First-principles data

- single tantalum adatom at an A-type step, with its square microfacet, on Ru(0001): RPBE E(step foot) − E(terrace) -1.131 eV
- dissociation of CCN* into CN* and C* on Si-terminated RhSi(011) (MnP structure, lattice parameters b < a < c): RPBE//rev-vdW-DF2 transition-state energy relative to the adsorbed reactant 1.93 eV
- dimerized Si(100) (2×1) with a monolayer of H, one on each dimer atom, O atom (in C11H21O2; bonded to C, and to Si of the surface; accepting an H bond from O) of reacted 2,2,6,6-tetramethyl-3,5-heptanedione (enol) (turned into C11H21O2 (with H from the slab, on Si)), coverage 0.42 per nm²: PBEsol ΔSCF on r2SCAN+rVV10 geometries (remark: its lab check passed, but had no case like this; other products may be lower) EB(O 1s) (adsorbate-free surface E_vac = 0, calibrated to one experimental line) 536.44 eV
- the reaction IrCp(CO)2* + O* → IrCp(CO)* + CO2* on Ir(111): RPBE//rev-vdW-DF2 (remark: this method puts whole depositions too far uphill) energy change of the surface reaction, each species adsorbed on its own -0.52 eV